Crystal, Space group, Case, Theory, Remark, Calculated smallest valence-to-conduction band gap at the same k-point [eV]
Cu1 In1 O2, P63/mmc, -, GW (G0W0 from PBE), -, 2.139
Au3 Rb1 Se2, P-3m1, "+1.5% uniaxial strain along [0001], other dimensions held", GW (G0W0 from PBE), -, 2.671
SnGe5N8, R-3m, -, r²SCAN+rVV10, -, 1.813
hexagonal GeSb4Te7, P-3m1, -, HSE06@PBE, "doubtful: the step to a band edge, which was taken from another method's bands, may not hold here", 0.252